Calculated properties

Within r²SCAN+rVV10, ScTeSe in Cmcm is found to have a formation energy of -1.43 eV per atom.